Simulation summary

| Compound | Symmetry | System | Theory | Remark | DFT-r2SCAN reaction barrier for H2O dissociation starting from the free molecule and clean surface [eV] |
|---|---|---|---|---|---|
| YCoIn5 | P4/mmm | (112) surface | r²SCAN | on (112), with the saddle 0.06 eV below the gas | 0.00 |
| LaNi4Pt | F-43m | (110) surface | r²SCAN | on (110), with the saddle 0.75 eV below the gas | 0.00 |
| Ni5Sc | P6/mmm | (10-10) slab | r²SCAN | on the ScNi side of (10−10), with the saddle 0.63 eV below the gas | 0.00 |
| Ti3SiN2 | P63/mmc | (10-10) slab | r²SCAN | on (10−10), with the saddle 0.18 eV below the gas | 0.00 |
| TiPd5Si | P4/mmm | (112) surface | r²SCAN | on (112), with the saddle 0.55 eV below the gas | 0.00 |
| SnTa8 | I4/mmm | (1 1 0) slab | r²SCAN | on the Ta side of (110), with the saddle 0.61 eV below the gas | 0.00 |
| BaRhAs2 | Cmcm | (010) surface | r²SCAN | on the second side of (010), with the saddle 0.59 eV below the gas | 0.00 |
| HfZr5N3 | Cmmm | (010) surface | r²SCAN | on (010), with the saddle 1.11 eV below the gas | 0.00 |
| TiHf3N | C2/m | (2 0 -1) slab | r²SCAN | on (20−1), with the saddle 1.09 eV below the gas | 0.00 |
| TiPd3In | C2/c | (100) surface | r²SCAN | on (100), with the saddle 0.70 eV below the gas | 0.00 |
| Ni6NbHf | Pmm2 | (0 0 1) slab | r²SCAN | on the first side of (001), with the saddle 0.16 eV below the gas | 0.00 |
| TiNb2C2 | R-3m | (01-15) surface | r²SCAN | on (01−15), with the saddle 0.66 eV below the gas | 0.00 |